Calculated properties

r2SCAN meta-GGA run on ThBiPo in P4/nmm finished: phonon-limited resistivity at 300 K = 26.9 μΩ cm
r2SCAN meta-GGA run on MoVP2 in #187 finished: phonon-limited resistivity at 300 K = 17.9 μΩ cm
GGA-PBEsol run on PtPd2Li3 in #164 finished: phonon-limited resistivity at 300 K = 4.1 μΩ cm
GGA-PBEsol run on Mg2BaSi2 in #139 finished: phonon-limited resistivity at 300 K = 43.9 μΩ cm
GGA-PBEsol run on PdBaSb2 in #63 finished: phonon-limited resistivity at 300 K = 33.3 μΩ cm
r2SCAN meta-GGA run on PdTeSe in #156 finished: phonon-limited resistivity at 300 K = 26.4 μΩ cm
GGA-PBEsol run on PtCaGe in #198 finished: phonon-limited resistivity at 300 K = 39.4 μΩ cm
r2SCAN meta-GGA run on Al2Y2I in #194 finished: phonon-limited resistivity at 300 K = 28.0 μΩ cm